Ru4As6BiP (space group Cm, No. 8) was studied in HSE06 hybrid DFT, where its formation energy equals -0.50 eV per atom.

W2PtNi (space group Pmm2, No. 25) was studied in r2SCAN meta-GGA, where its formation energy equals -0.06 eV per atom.

ordered Cd0.4Zn0.6Se (space group Imm2, No. 44) was studied in WC (remark: doubtful: it includes the strain energy of another functional's geometry), where its formation energy equals -0.62 eV per atom.

Within HSE06 hybrid DFT, SrGaScS4 (space group P4/nbm, No. 125) is found to have a formation energy of -1.61 eV per atom.

Within r2SCAN meta-GGA, BAl4N2As3 (space group I-4m2, No. 119) is found to have a formation energy of -0.57 eV per atom.

Pd2AgZn (space group P4/mmm, No. 123) was studied in GGA-PBEsol, where its formation energy equals -0.35 eV per atom.

MgHf2C (space group P63/mmc) was studied in MACE-MPA-0 (machine-learned potential), where its formation energy equals -0.52 eV per atom.

MgLu2TiO6 (space group R-3) was studied in TPSS (remark: doubtful: it includes the strain energy of another functional's geometry), where its formation energy equals -3.29 eV per atom.